Calculated properties

| Formula | Space group | Theory | Magnetic moment [μB per atom] |
|---|---|---|---|
| O4-CoLiO2 | P63mc | r2SCAN | 0.00 |
| Cs2AgSb | Cmcm | r2SCAN+rVV10 | 0.00 |
| CrLaC2 | Pnma | r2SCAN | 0.00 |
| hexagonal Ni3N | - | r2SCAN | 0.00 |
| BaPdBi | P63/mmc | r2SCAN | 0.00 |
| Ra2BeCl6 | Fm-3m | r2SCAN+rVV10 | 0.00 |
| NbNaSe2 | P63/mmc | HSE06 | 0.00 |
| GaScF6 | R-3 | r2SCAN | 0.00 |
| TaNCl | P21/m | r2SCAN+rVV10 | 0.00 |
| Cu2OF3 | R-3 | r2SCAN | 0.50 |
| TiZr11O24 | P1 | r2SCAN | 0.00 |
| Sn2Mg2Li | R-3m | r2SCAN | 0.00 |
| Rb2PdTe2 | Immm | r2SCAN+rVV10 | 0.00 |
| ordered PdTe0.5Se0.5 | P-6m2 | PBEsol | 0.00 |
| GaHgAuP2 | I212121 | r2SCAN | 0.00 |
| CaAsN | Pnma | r2SCAN | 0.00 |